r²SCAN+rVV10 predicts that Fm-3m TiN(100) on F-43m ScPtSb(100) (remark: this method failed a lab check: work of separation) has a work of separation (WoS) of 1.10 J/m^2. r²SCAN+rVV10 predicts that Hf(0001)/CaGa$_4$O$_7$(100) has a shortest distance across the interface of 2.11 Å and a dipole-induced potential shift at the interface of 0.823 eV. r²SCAN+rVV10 with HSE06 band edges predicts that the NdSe(100)/BaPbO$_3$(100) contact (remark: this method failed a lab check: a barrier's change between two metals on one substrate; 4f levels left out) has a Schottky barrier height for electrons of -1.31 eV and a Schottky barrier height for holes of 1.83 eV. r²SCAN+rVV10 predicts that NaErS$_2$(10$\bar{1}$4)/Si(110), coincidence cell 3 has a work of separation (WoS) of 0.764 J/m^2, a shortest distance across the interface of 2.26 Å and a dipole-induced potential shift at the interface of -1.71 eV. r²SCAN+rVV10 gives Ta$_3$AlC$_2$(0001)/YP(100) a work of separation (WoS) of 2.82 J/m^2, a shortest distance across the interface of 2.57 Å and a ΔΦ (Ta$_3$AlC$_2$ relative to YP) of 1.06 eV. r²SCAN+rVV10 with HSE06 band edges gives the SrAl$_4$O$_7$(100)/CsCl(100) heterojunction a hole barrier from SrAl$_4$O$_7$ into CsCl of 0.146 eV and an electron barrier from CsCl into SrAl$_4$O$_7$ of -0.851 eV. r²SCAN+rVV10 predicts that Fd-3m MgSc2S4(110) on I-42d CuGaS2(110) has a work of separation (WoS) of 0.646 J/m^2, a shortest distance across the interface of 2.28 Å and a dipole-induced potential shift at the interface of -0.700 eV. r²SCAN+rVV10 with HSE06 band edges predicts that Pnma InSbS3(001) on Fm-3m Na2S(111) has a hole barrier from InSbS$_3$ into Na$_2$S of -0.234 eV and an electron barrier from Na$_2$S into InSbS$_3$ of -1.67 eV. r²SCAN+rVV10 gives P-3m1 CaI2(0001) on P63/mmc BaAgP(0001) a work of separation (WoS) of 0.327 J/m^2, a shortest distance across the interface of 3.73 Å and a dipole-induced potential shift at the interface of 1.26 eV. r²SCAN+rVV10 gives cubic ZnS(110)/Mg$_2$V$_2$O$_7$(001) a work of separation (WoS) of 0.601 J/m^2, a shortest distance across the interface of 2.05 Å and a dipole-induced potential shift at the interface of 0.972 eV. r²SCAN+rVV10 with HSE06 band edges predicts that the NiO(100)/SnSe(010) (Cmcm) heterojunction has a hole barrier from NiO into SnSe of -1.08 eV and an electron barrier from SnSe into NiO of 3.06 eV. r²SCAN+rVV10 gives Ca(111)/AgCuS(100) (remark: this method failed a lab check: work of separation) a work of separation (WoS) of 3.71 J/m^2. r²SCAN+rVV10 gives cubic PbTiO$_3$(100)/YOF(0001) a work of separation (WoS) of 0.580 J/m^2, a shortest distance across the interface of 2.09 Å and a dipole-induced potential shift at the interface of 0.173 eV. r²SCAN+rVV10 predicts that I4/mmm Y2BiO2(101) on C2/c BiVO4(010) (remark: this method failed a lab check: work of separation) has a work of separation (WoS) of 1.26 J/m^2. r²SCAN+rVV10 gives ScB$_2$(11$\bar{2}$0)/Mo$_3$Ga(100) a work of separation (WoS) of 3.66 J/m^2, a shortest distance across the interface of 2.06 Å and a ΔΦ (ScB$_2$ relative to Mo$_3$Ga) of -0.414 eV. r²SCAN+rVV10 predicts that KBiS$_2$(10$\bar{1}$4)/NaBr(100) has a work of separation (WoS) of 0.487 J/m^2, a shortest distance across the interface of 2.87 Å and a dipole-induced potential shift at the interface of -0.661 eV.